Calculated properties

With transition-state theory on rev-vdW-DF2//r²SCAN+rVV10, we obtain for the reaction O-[C5H13O2Si]* + Hf(OtBu)4 → O-Hf(OtBu)3* + [C5H13O2Si]OtBu (Hf(OtBu)4 = tetrakis(tert-butoxo)hafnium) at a full inhibitor layer of trimethoxy(propyl)silane (bound by Si(nPr)(OMe)3 + H* → SiC5H13O2* + CH4O; 2.8 per nm²) on amorphous SiO2 with 4.1 OH per nm² (1.45 nm² cell, gas at 10 Pa) (remark: not checked against measurements; from a constrained structure, not a true saddle; one patch of a glass that a learned potential made; the final products' energy is unknown; the slab has a lower form; with estimated vibrations) a log10 of the site-normalized net reaction rate in s⁻¹ at 150 °C, with competing channels neglected of -66.9, a log10 of the site-normalized net reaction rate in s⁻¹ at 250 °C, with competing channels neglected of -55.7 and a log10 of the site-normalized net reaction rate in s⁻¹ at 350 °C, with competing channels neglected of -48.1.

Calculations on the reaction O-H* + Ru(EtCp)2 → O-Ru(EtCp)* + EtCpH (Ru(EtCp)2 = bis(ethylcyclopentadienyl)ruthenium) on β-Si3N4(0001) with 6.0 OH and 6.0 NH per nm² (1.50 nm² cell, gas at 10 Pa) with transition-state theory on optB88-vdW//r²SCAN+rVV10 (remark: r2SCAN+rVV10 missed its lab check on sticking probabilities; the slab has a lower form) yield a log10 of the site-normalized net reaction rate in s⁻¹ at 150 °C, with competing channels neglected of -14.9, a log10 of the site-normalized net reaction rate in s⁻¹ at 250 °C, with competing channels neglected of -11.0, a log10 of the site-normalized net reaction rate in s⁻¹ at 350 °C, with competing channels neglected of -8.4 and a log10 of the site-normalized net reaction rate in s⁻¹ at 450 °C, with competing channels neglected of -6.6.